* monoclinic Ba₂Ca₂Ga₃ (space group C2/m, No. 12): r2SCAN meta-GGA saturation magnetic polarisation Js 0.016 T, P(EF) 11 %
* triclinic Pu(HSO₄)₂(SO₄) (space group P1̄, No. 2): r2SCAN+U saturation magnetic polarisation Js 0.22 T
* triclinic V₃O₄F₂ (space group P1̄, No. 2): r2SCAN+U saturation magnetic polarisation Js 0.61 T, P(EF) 100 %
* rhombohedral Na₄CeIn₃S₈ (space group R3̄m, No. 166): r2SCAN meta-GGA saturation magnetic polarisation Js 0.032 T, P(EF) 74 %